DFT results

Task: estimate the r²SCAN result for an isolated sheet of PbSe.
Answer: electron affinity (EA) 3.06 eV

Task: estimate the PW91 result for the (0001) face of GaAlO3 in R-3, no. 148 (17.7 Å thin film).
Answer: electron affinity (EA) 2.81 eV

Q: What does r2SCAN+rVV10 give for a sheet of SnPtS4 in P2/m (3 layers)?
A: The electron affinity (EA) is 5.00 eV.

Task: estimate the DFT-LDA result for an isolated sheet of CrOCl.
Answer: electron affinity (EA) 5.03 eV

Q: What does GGA-PBEsol give for the (100) face of InGaSeTe in C2, no. 5 (12.7 Å thin film)?
A: The electron affinity (EA) is 4.36 eV.

Task: estimate the DFT-LDA result for an isolated sheet of ordered GaTe0.5Se0.5 in R3m, no. 160 (layer count 3) (remark: doubtful).
Answer: electron affinity (EA) 4.86 eV

Task: estimate the PBE0@PBE result for the (010) face of GaAl2P3 in Imm2, no. 44 (11.7 Å thin film).
Answer: electron affinity (EA) 3.73 eV

Q: What does HSE give for the (11-20) surface of LiCuClBr in P3m1 (9.7 Å film)?
A: The electron affinity (EA) is 2.53 eV.

Task: estimate the GGA-PBE result for an isolated sheet of Al3Se2S.
Answer: electron affinity (EA) 3.90 eV

Q: What does DFT-LDA give for an isolated sheet of Hf3ZrS4Se4 in P3m1, no. 156 (layer count 2) (remark: doubtful)?
A: The electron affinity (EA) is 5.39 eV.

Q: What does r²SCAN give for the (110) face of cubic Cs3AlF6 (9.8 Å thin film)?
A: The electron affinity (EA) is 1.21 eV.

Measurements on SnSe2 (P-3m1) find an electron affinity of 5.18 eV (n-type).
Task: estimate the r²SCAN result for an isolated sheet of 1T-SnSe2 (layer count 5).
Answer: electron affinity (EA) 5.34 eV

Q: What does rev-vdW-DF2 give for an isolated sheet of ZrSSe in P-3m1, no. 164 (layer count 4)?
A: The electron affinity (EA) is 5.51 eV.

Q: What does r²SCAN give for the (10-10) surface of PbCdTe2 in R-3m (3.9 Å film)?
A: The electron affinity (EA) is 4.00 eV.

Task: estimate the GGA-PBE result for an isolated sheet of Sb2SeTe2 (remark: doubtful).
Answer: electron affinity (EA) 4.34 eV

Q: What does GGA-PBEsol give for the (001) surface of BaS2 in Cmcm (6.0 Å film)?
A: The electron affinity (EA) is 2.74 eV.

Task: estimate the GGA-PBE result for the (100) face of Sr2HfTiO6 in I4/m, no. 87 (5.7 Å thin film).
Answer: electron affinity (EA) 1.84 eV

Q: What does GGA-PBEsol give for the (111) face of K2S in Fm-3m, no. 225 (8.5 Å thin film)?
A: The electron affinity (EA) is 1.14 eV.

As measured, BN (cubic, F-43m) has an electron affinity of -0.3 eV.
Task: estimate the DFT-LDA result for the (110) face of c-BN (11.5 Å thin film).
Answer: electron affinity (EA) 4.53 eV

Task: estimate the r²SCAN result for the (11-20) face of ScCu2GaO4 in P-3m1, no. 164 (7.7 Å thin film).
Answer: electron affinity (EA) 3.10 eV

Q: What does SCAN give for the (11-20) surface of KO3Br in R3m (12.1 Å film)?
A: The electron affinity (EA) is 2.33 eV.

When Y2O3 (Ia-3) is measured, the electron affinity is 1.84 eV.
Q: What does HSE06@PBE give for the (11-20) face of A-type Y2O3 (11.0 Å thin film)?
A: The electron affinity (EA) is 1.31 eV.

In the lab, the (110) surface of InSb (F-43m) shows an electron affinity of 4.59 eV (single crystal, (110) face, photoelectric threshold minus gap).
Task: estimate the PBEsol+D3(BJ) result for the (110) face of InSb (13.8 Å thin film).
Answer: electron affinity (EA) 4.09 eV

Q: What does AM05 give for the (010) face of InGaAsP in Pmc2_1, no. 26 (14.3 Å thin film)?
A: The electron affinity (EA) is 3.91 eV.